Computed values

Calculations on an isolated neutral Ni–Cd atom pair (lowest electronic state found, relative to the separated-atom limit) with scalar-relativistic PBE0 (remark: not checked against measurements) yield an interaction energy (0.7 Å apart) of 608.0 eV, an interaction energy (0.8 Å apart) of 366.7 eV, an interaction energy (0.9 Å apart) of 230.8 eV, an interaction energy (1 Å apart) of 147.7 eV, an interaction energy (1.1 Å apart) of 95.12 eV and an interaction energy (1.2 Å apart) of 61.24 eV.
Calculations on an isolated neutral P–Xe atom pair (lowest electronic state found, relative to the separated-atom limit) with scalar-relativistic MP2 (remark: not checked against measurements) yield an interaction energy (1.6 Å apart) of 17.55 eV, an interaction energy (1.8 Å apart) of 8.389 eV, an interaction energy (2 Å apart) of 4.309 eV, an interaction energy (2.2 Å apart) of 2.579 eV, an interaction energy (2.4 Å apart) of 1.920 eV and an interaction energy (2.6 Å apart) of 1.362 eV.